First-principles data

| formula | space group | system | theory | remark | result |
|---|---|---|---|---|---|
| HfZrO4 | Pc | C on O's site next to Mg on Hf's site, polar orthorhombic phase, Hf and Zr in alternate (001) planes, charge +1, spin 1/2, on the O site with 2 Hf and 1 Zr at a mean 2.11 Å, about C1 symmetry, nucleus: O with 1 C at 1.41 Å, 2 Zr at 2.17 to 2.34 Å and 1 Mg at 2.31 Å, 1.41 Å from the atom with the most spin | PBEsol on HSE06 geometries | this charge is never the stable one | Fermi contact hyperfine coupling a_iso of ¹⁷O -4.22 MHz; ¹⁷O anisotropic hfi parameter (A∥ − a)/2 -13.3 MHz; ¹⁷O quadrupolar coupling constant C_Q -7.07 MHz; net unpaired spin inside the atomic Voronoi polyhedron 0.082 electrons |
| baddeleyite-type HfO2 | - | complex of N at an interstitial site and Ta replacing Hf, charge +1, spin 1/2, about C1 symmetry, nucleus: O with 1 Ta at 2.00 Å and 2 Hf at 2.09 to 2.14 Å, 2.93 Å from the atom with the most spin | HSE06 hybrid DFT | this charge is never the stable one | Fermi contact hyperfine coupling a_iso of ¹⁷O -4.47 MHz; ¹⁷O anisotropic hfi parameter (A∥ − a)/2 -2.94 MHz; net unpaired spin inside the atomic Voronoi polyhedron 0.013 electrons; l = 0 projected spin population in the atom's PAW sphere 0.001 electrons; N_p↑ − N_p↓ in the atom's PAW sphere 0.012 electrons |
| α-Al2O3 | - | complex of Ca replacing Al and C replacing Al, charge -1, spin 1/2, about C1 symmetry, nucleus: O with 1 C at 1.35 Å and 2 Al at 1.89 to 2.08 Å, 1.35 Å from the atom with the most spin | DD-PBE0 on HSE06 geometries | - | Fermi contact hyperfine coupling a_iso of ¹⁷O -39.3 MHz; ¹⁷O anisotropic hfi parameter (A∥ − a)/2 -12.7 MHz; ¹⁷O quadrupolar coupling constant C_Q -8.31 MHz; net unpaired spin inside the atomic Voronoi polyhedron 0.064 electrons |
| monoclinic ZrO2 | P21/c, #14 | complex of a vacancy on the O sublattice and Nb replacing Zr, charge -2, spin 1/2, on the O site with 4 Zr at a mean 2.21 Å, about C1 symmetry, nucleus: O with 2 Zr at 2.02 to 2.04 Å and 1 Nb at 2.07 Å, 2.07 Å from the atom with the most spin | HSE06 hybrid DFT | - | Fermi contact hyperfine coupling a_iso of ¹⁷O -1.78 MHz; ¹⁷O anisotropic hfi parameter (A∥ − a)/2 -5.11 MHz; net unpaired spin inside the atomic Voronoi polyhedron 0.042 electrons; N_p↑ − N_p↓ in the atom's PAW sphere 0.012 electrons |
| alpha-quartz SiO2 | P3221 | Hf on Si's site next to N on O's site, charge +1, spin 1, about C1 symmetry, nucleus: O with 2 Si at 1.59 to 1.62 Å, 2.72 Å from the atom with the most spin | r2SCAN on HSE06 geometries | in a test radical the isotropic part was over 25% off the all-electron value | Fermi contact hyperfine coupling a_iso of ¹⁷O -1.41 MHz; ¹⁷O anisotropic hfi parameter (A∥ − a)/2 -3.11 MHz |